Simulation summary

the reaction Ru(chd)(CO)2* → Ru(chd)(CO)* + CO* on Ru(10-15), chd: 1,3-cyclohexadiene; optB88-vdW//rev-vdW-DF2 (remark: the same calculation in rev-vdW-DF2 missed its lab check); intrinsic activation energy of the surface step, from the adsorbed reactant: 0.06 eV